{"compound": "CrPt4V", "space_group": "Pmmm", "method": "PBEsol+SOC", "net magnetic moment μ [μ_B/atom]": 0.24}
{"compound": "CoIrSi4Ta2Zr2", "space_group": "C222", "method": "r2SCAN", "net magnetic moment μ [μ_B/atom]": 0.20}
{"compound": "H6LaOs", "space_group": "R-3m", "system": "keeping the ThOsH6 lattice", "method": "SCAN+rVV10", "net magnetic moment μ [μ_B/atom]": 0.12}
{"compound": "Na2Rh", "space_group": "Fm-3m", "method": "TASK", "net magnetic moment μ [μ_B/atom]": 0.33}